DFT results

When ZnBiI (Cmcm, No. 63) (-1.6% [001] uniaxial strain) is calculated with MACE-MPA-0+D3(BJ) (machine-learned potential), the energy difference ΔE with respect to the unstrained lattice is 0.669 meV per atom and the axial stress under uniaxial loading (tensile positive) is -0.392 GPa.